First-principles data

crystal  space group  case  functional  net spin moment of the cell [μB]  largest spin moment on one atom [μB]
triclinic CaSi2O5  -  silicon-site vanadium (site 5 of 5), site fraction 1/8  r2SCAN+rVV10  1  0.771
MgNi2AsO6  R3  Co_{Ni} defect (site 2 of 2), site fraction 1/8  HSE06 hybrid DFT  11  1.700